First-principles data

the reaction CH2CHCO* + O* → CHCHCO* + OH* on Ru(0001) was studied in optB88-vdW//rev-vdW-DF2 (remark: the same calculation in rev-vdW-DF2 missed its lab check), where its reaction barrier referenced to the separately adsorbed reactants equals 1.51 eV.

the reaction CH* + O* → OH* + C* on Mo(111) was studied in optB88-vdW//rev-vdW-DF2 (remark: the same calculation in rev-vdW-DF2 missed its lab check), where its reaction barrier referenced to the separately adsorbed reactants equals 0.90 eV.

H2* + Cl* → HCl* + H* on Rh(111) was studied in RPBE//rev-vdW-DF2 (remark: only an estimate, as no saddle converged), where its reaction barrier referenced to the separately adsorbed reactants equals 1.15 eV.